First-principles data

formula, system, method, remark, soft-mode frequency along a [cm-1], soft-mode frequency along b [cm-1], soft-mode frequency along c [cm-1], soft-mode share of the ionic permittivity along a, soft-mode share of the ionic permittivity along b, soft-mode share of the ionic permittivity along c
rutile cell of 8 TiO2 formula units in which germanium replaces 1 of the titanium atoms, "(110) film clamped to the lattice of SnO2, space group P1, the ideal rutile cell's axes a ≤ b", DFT-LDA, "the same calculation in r2SCAN+rVV10 missed its lab check; for one orientation of the dopants; the cell is polar, so this may be a frozen ferroelectric's response; r2SCAN+rVV10 missed a lab check of how strain shifts anatase's soft mode; undoped rutile TiO2 comes out much too soft", 122, 134, 58, 0.12, 0.14, 0.75
"TiO2 (anatase, 16 f.u. cell, 1 Hf in place of Ti)", "stress-free, space group P-4m2, the ideal anatase cell's axes a ≤ b", DFT-LDA, the same calculation in r2SCAN+rVV10 missed its lab check, 237, 237, 334, 0.64, 0.64, 0.57
anatase TiO2 with 2 Bi for Ti and 1 O vacancy in 12 formula units, "lowest arrangement found, stress-free, space group P1, the ideal anatase cell's axes a ≤ b", GGA-PBEsol, the same calculation in r2SCAN+rVV10 missed its lab check; the anatase cell is partly reconstructed, 256, 286, 291, 0.09, 0.12, 0.11
rutile TiO2 with 2 Al for Ti and 1 O vacancy in 8 formula units, "lowest arrangement found, (101) film strained 50% of the way to the lattice of MoO2, space group P1, the ideal rutile cell's axes", GGA-PBEsol, "the same calculation in r2SCAN+rVV10 missed its lab check; the cell is polar, so this may be a frozen ferroelectric's response; r2SCAN+rVV10 missed a lab check of how strain shifts anatase's soft mode; undoped rutile TiO2 comes out much too soft", 239, 239, 124, 0.11, 0.10, 0.67
perovskite SrTiO3 with 1 Sr replaced by La and 1 O by N in a supercell of 4 formula units, "lowest arrangement found, stress-free, space group P1, pseudocubic axes a ≤ b ≤ c", r2SCAN+rVV10, "this method missed its lab check; the cell is polar, so this may be a frozen ferroelectric's response; omits the quantum motion that keeps real SrTiO3 non-polar", 86, 134, 67, 0.20, 0.42, 0.23
"Sr-substituted rutile TiO2 (8-f.u. supercell, 1 Sr_Ti, 1 oxygen vacancy)", "lowest arrangement found, stress-free, space group Cm, the ideal rutile cell's axes a ≤ b", GGA-PBEsol, the same calculation in r2SCAN+rVV10 missed its lab check; undoped rutile TiO2 comes out much too soft, 23, 23, 329, 0.16, 0.16, 0.11
anatase cell of 8 TiO2 units with 1 Zn and 1 W occupying Ti positions, "lowest arrangement found, stress-free, space group P-42m, the ideal anatase cell's axes a ≤ b", DFT-LDA, the same calculation in r2SCAN+rVV10 missed its lab check, 245, 245, 323, 0.50, 0.50, 0.36
anatase cell of 8 TiO2 units with 1 La and 1 Sb occupying Ti positions, "lowest arrangement found, stress-free, space group P1, the ideal anatase cell's axes a ≤ b", GGA-PBEsol, "the same calculation in r2SCAN+rVV10 missed its lab check; the cell is polar, so this may be a frozen ferroelectric's response", 243, 41, 236, 0.14, 0.30, 0.11
(001)-oriented TiO2/SiO2 superlattice in the rutile structure, "1 and 3 cation planes in turn, stress-free, space group Cmmm, the ideal rutile cell's axes a ≤ b", DFT-LDA, the same calculation in r2SCAN+rVV10 missed its lab check; undoped rutile TiO2 comes out much too soft, 139, 139, 297, 0.46, 0.46, 0.12
(111) superlattice composed of the perovskites SrTiO3 and LaScO3, "1 and 1 cation planes in turn, stress-free, space group Pc, pseudocubic axes a ≤ b ≤ c", GGA-PBEsol, "the same calculation in r2SCAN+rVV10 missed its lab check; the cell is polar, so this may be a frozen ferroelectric's response; omits the quantum motion that keeps real SrTiO3 non-polar", 132, 161, 161, 0.15, 0.10, 0.10
perovskite SrTiO3 with 2 Sr replaced by La and 2 Ti by Sc in a supercell of 8 formula units, "one quasi-random cell, stress-free, space group Cc, pseudocubic axes a ≤ b ≤ c", DFT-LDA, "the same calculation in r2SCAN+rVV10 missed its lab check; the cell is polar, so this may be a frozen ferroelectric's response; its symmetry isn't settled; omits the quantum motion that keeps real SrTiO3 non-polar", 141, 141, 58, 0.18, 0.18, 0.12
perovskite (SrTiO3)_4 containing 1 substitutional C at Ti positions, "stress-free, space group P1, pseudocubic axes a ≤ b ≤ c", r2SCAN+rVV10, "this method missed its lab check; the cell is polar, so this may be a frozen ferroelectric's response; omits the quantum motion that keeps real SrTiO3 non-polar", 188, 67, 67, 0.11, 0.12, 0.25
SrTiO3 with the perovskite structure, "(001) film at +1% biaxial strain, space group Ima2, pseudocubic axes a ≤ b", DFT-LDA, "the same calculation in r2SCAN+rVV10 missed its lab check; the cell is polar, so this may be a frozen ferroelectric's response; its symmetry isn't settled; r2SCAN+rVV10 missed a lab check of how strain shifts anatase's soft mode; omits the quantum motion that keeps real SrTiO3 non-polar", 19, 19, 60, 0.61, 0.63, 0.15
CaHfO3 with the perovskite structure, "(001) film at -1% biaxial strain, space group P21/m, pseudocubic axes a ≤ b", r2SCAN+rVV10, this method missed its lab check; r2SCAN+rVV10 missed a lab check of how strain shifts anatase's soft mode, 198, 93, 198, 0.19, 0.15, 0.24
perovskite (SrTiO3)_8 containing 2 substitutional Hf at Ti positions, "one quasi-random cell, stress-free, space group Cc, pseudocubic axes a ≤ b ≤ c", GGA-PBEsol, "the same calculation in r2SCAN+rVV10 missed its lab check; functionals give different space groups; the cell is polar, so this may be a frozen ferroelectric's response; omits the quantum motion that keeps real SrTiO3 non-polar", 42, 42, 139, 0.28, 0.28, 0.25
perovskite (SrTiO3)_4 containing 1 substitutional Ba at Sr positions, "(001) film at +3% biaxial strain, space group Pm, pseudocubic axes a ≤ b", GGA-PBEsol, "the same calculation in r2SCAN+rVV10 missed its lab check; for one orientation of the dopants; the cell is polar, so this may be a frozen ferroelectric's response; r2SCAN+rVV10 missed a lab check of how strain shifts anatase's soft mode; omits the quantum motion that keeps real SrTiO3 non-polar", 109, 82, 126, 0.11, 0.16, 0.14
LaLuO3 with the perovskite structure, "(001) film at 0% biaxial strain, space group Pnma, pseudocubic axes a ≤ b", r2SCAN+rVV10, this method missed its lab check; r2SCAN+rVV10 missed a lab check of how strain shifts anatase's soft mode, 131, 91, 131, 0.19, 0.35, 0.20
rutile cell of 8 TiO2 formula units in which silicon replaces 1 of the titanium atoms, "(101) film clamped to the lattice of IrO2, space group P-1, the ideal rutile cell's axes", GGA-PBEsol, the same calculation in r2SCAN+rVV10 missed its lab check; r2SCAN+rVV10 missed a lab check of how strain shifts anatase's soft mode; undoped rutile TiO2 comes out much too soft, 77, 77, 111, 0.13, 0.11, 0.49
"Al-substituted rutile TiO2 (16-f.u. supercell, 2 Al_Ti, 1 oxygen vacancy)", "lowest arrangement found, (001) film at -1% biaxial strain, space group Cm, the ideal rutile cell's axes a ≤ b", GGA-PBEsol, "the same calculation in r2SCAN+rVV10 missed its lab check; the rutile cell can't hold a distortion that may lower it; functionals disagree on whether it's polar; the cell is polar, so this may be a frozen ferroelectric's response; r2SCAN+rVV10 missed a lab check of how strain shifts anatase's soft mode; undoped rutile TiO2 comes out much too soft", 77, 77, 43, 0.41, 0.41, 0.87
anatase TiO2 with 2 Nd for Ti and 1 O vacancy in 8 formula units, "lowest arrangement found, stress-free, space group P1, the ideal anatase cell's axes a ≤ b", DFT-LDA, the same calculation in r2SCAN+rVV10 missed its lab check; the anatase cell is probably only metastable; the anatase cell is partly reconstructed, 491, 514, 177, 0.16, 0.17, 0.12
N-doped rutile TiO2 with 1 N replacing O and 1 interstitial H per 16 formula units, "lowest arrangement found, stress-free, space group Cm, the ideal rutile cell's axes a ≤ b", GGA-PBEsol, "the same calculation in r2SCAN+rVV10 missed its lab check; the rutile cell can't hold a distortion that may lower it; the cell is polar, so this may be a frozen ferroelectric's response; undoped rutile TiO2 comes out much too soft", 57, 57, 69, 0.12, 0.14, 0.33
perovskite SrTiO3 with 1 Ti replaced by Sc and 1 O by F in a supercell of 4 formula units, "lowest arrangement found, stress-free, space group Pm, pseudocubic axes a ≤ b ≤ c", DFT-LDA, "the same calculation in r2SCAN+rVV10 missed its lab check; functionals disagree on how polar it is; the cell is polar, so this may be a frozen ferroelectric's response; omits the quantum motion that keeps real SrTiO3 non-polar", 112, 89, 31, 0.50, 0.22, 0.70
RP-type layered perovskite Ca2HfO4, "stress-free, space group Pbca, the ideal Ruddlesden-Popper cell's axes a ≤ b", GGA-PBEsol, the same calculation in r2SCAN+rVV10 missed its lab check, 93, 93, 183, 0.11, 0.11, 0.26
perovskite (BaTiO3)_8 containing 3 substitutional Sn at Ti positions, "one quasi-random cell, stress-free, space group Cm, pseudocubic axes a ≤ b ≤ c", DFT-LDA, "the same calculation in r2SCAN+rVV10 missed its lab check; the cell is polar, so this may be a frozen ferroelectric's response", 147, 223, 223, 0.12, 0.28, 0.28